Formula  Space group  Case  Method  Result
orthorhombic CaMo2O4  #63  neutral Ca-site vacancy, 42-atom cell  r2SCAN  density of states within about 0.4 eV of the Fermi level 0.277 states/eV per atom
hexagonal Be2Hf  #191  neutral Be-site vacancy, 36-atom cell  GAM  density of states within about 0.4 eV of the Fermi level 0.523 states/eV per atom
cubic Ra2ScPtO6  #225  -  PBEsol  density of states within about 0.4 eV of the Fermi level 0.539 states/eV per atom
monoclinic TaWMo2S8  #6  neutral S-site vacancy (site 4 of 8), 24-atom cell  rVV10  density of states within about 0.4 eV of the Fermi level 0.342 states/eV per atom
orthorhombic Ba7Al4Ge9  #42  neutral Ba-site vacancy (13-fold site), 40-atom cell  HSE06  density of states within about 0.4 eV of the Fermi level 0.229 states/eV per atom
MgAgPdAl2  P-1  -  SOGGA  density of states within about 0.4 eV of the Fermi level 0.272 states/eV per atom; energy of mixing from MgAg2Al2 and MgPd2Al2 in the C2/m structure -19.31 meV/atom
monoclinic TiSn2PtS8  #10  neutral Pt interstitial, 24-atom cell  rVV10  density of states within about 0.4 eV of the Fermi level 0.192 states/eV per atom
rhombohedral Mg4Au3Bi  #166  substitutional Pt impurity at the Au site (8-fold site), 16.7% Pt  AM05  density of states within about 0.4 eV of the Fermi level 0.305 states/eV per atom
Nb2Ni2GeSi  P4mm  -  SCAN+rVV10  density of states within about 0.4 eV of the Fermi level 0.672 states/eV per atom
monoclinic CaMg5Sn6  #12  -  HSE06  density of states within about 0.4 eV of the Fermi level 0.368 states/eV per atom
hexagonal aluminium diboride  #191  substitutional Ag impurity at the Al site, 1 in 24  HSE06  density of states within about 0.4 eV of the Fermi level 0.111 states/eV per atom
tetragonal Fe5Co2Ni  #139  neutral Ni antisite on the Co site, 32-atom cell  PBEsol  density of states within about 0.4 eV of the Fermi level 0.943 states/eV per atom; spin polarisation near the Fermi level -55.40 %; net spin moment of the cell 68.12 μB; largest spin moment on one atom 2.699 μB